Computed values

clean TiN(100), full inhibitor layer of CF3COOH (bound by CF3COOH → C2O2F3* + ½ H2), 1.78 nm² cell, 5.6 molecules per nm²; r²SCAN+rVV10; average O-Ti bond length to the surface: 2.05 angstrom; average Bader charge on each molecule's largest adsorbed fragment: -0.69 e; supercell dipole moment change from the uninhibited surface, positive when the positive end points to the vacuum: -2.94 e Å
freestanding (011)-oriented Hf₀.₅Zr₀.₅O₂ thin film 8 cation layers thick, cut from the ferroelectric orthorhombic Pca2_1 phase, polar axis c, Hf and Zr in alternate planes, 1×2 cell, with 1 × (F⁻ added on the positive face and O replaced by F on the negative face) per 75 Å² cell; r²SCAN+rVV10 (remark: not checked against measurements); mean cation–anion bond length in cation layer 7 (numbered from the positively polarized face): 2.129 angstrom; mean cation–anion bond length in cation layer 8 (numbered from the positively polarized face): 2.065 angstrom
SiCl₄ on the fluorinated α-Al₂O₃ (0001) face with 5.1 on-top F and 5.1 bridging F per square nanometre, coverage 0.73 per nm², intact; rev-vdW-DF2//r²SCAN+rVV10 (remark: not checked against measurements); E_slab+ads − E_slab − E_ads,free: -0.24 eV
an isolated pair of neutral F and Au atoms, lowest electronic state found, relative to the separate atoms; scalar-relativistic r²SCAN (remark: not checked against measurements); E_int at R = 0.6 Å: 585.6 eV; E_int at R = 0.7 Å: 334.3 eV; E_int at R = 0.8 Å: 198.2 eV; E_int at R = 0.9 Å: 119.6 eV; E_int at R = 1 Å: 71.87 eV; E_int at R = 1.1 Å: 42.07 eV
initially bare AlN(10-10), after replacing 1.1 N per nm² by 3 Br each, reaction N(surface) + 3/2 Br2(g) → 3 Br(surface) + 1/2 N2(g), 0.93 nm² cell; r²SCAN+rVV10 (remark: not checked against measurements); average reaction energy from zero to this coverage: -5.78 eV
amorphous Ta₂O₅ with 4.7×10¹⁴ OH/cm², reaction O-[C3H9Si]* + MoO2Cl2 → O-MoOCl2(O[C3H9Si])* at a full inhibitor layer of (dimethylamino)trimethylsilane (bound by SiMe3(NMe2) + H* → SiC3H9* + C2H7N; 3.9 per nm²), less one molecule per cell,, 1.27 nm² cell, gas at 10 Pa; transition-state theory on rev-vdW-DF2//r²SCAN+rVV10 (remark: not checked against measurements; one patch of a glass that a learned potential made; the slab has a lower form; with estimated vibrations); base-10 logarithm of the unimolecular rate constant from the adsorbed state in s⁻¹ at 400 °C: -1.5
an adatom of F on the Se face on free-standing monolayer MoSSe (Janus 2H); HSE06 hybrid DFT (remark: such values missed their lab check); ε(+/0) − Ev: 0.34 eV; Ec − ε(+/0): 1.76 eV; (+1/0) charge transition level relative to the vacuum level: -5.72 eV; ε(0/−) − Ev: 0.86 eV; Ec − ε(0/−): 1.24 eV; (0/-1) charge transition level relative to the vacuum level: -5.20 eV
gas-phase silylation reaction SiH₃I + SiH₄ → Si₂H₆ + HI; transition-state theory with Eckart tunneling on ωB97M-V//ωB97X-D3(BJ) (remark: not checked against measurements); base-10 logarithm of the high-pressure-limit probability of reaction per collision at 100 °C: -33.8; base-10 logarithm of the high-pressure-limit probability of reaction per collision at 200 °C: -27.3; base-10 logarithm of the high-pressure-limit probability of reaction per collision at 300 °C: -23.0; base-10 logarithm of the high-pressure-limit probability of reaction per collision at 400 °C: -19.9